Simulation summary

Mn3MoHf2 (R-3m, no. 166); DFT-PBEsol; formation energy: -0.24 eV per atom
U2N2Se (P-3m1); DFT-PBEsol (remark: doubtful); net magnetic moment: 0.67 μB per atom
In4GaScN6 (Pmm2); DFT-PBEsol; hole mass (harmonic mean over directions): 0.235 m_e
AuGe4 (Ccce, no. 68), +2.4% equibiaxial strain in (010), other strain components zero; mBEEF; density of states within about 0.2 eV of the Fermi level: 0.370 states/eV per atom; energy relative to the unstrained cell: 18.23 meV/atom; mean in-plane stress, positive in tension: 3.494 GPa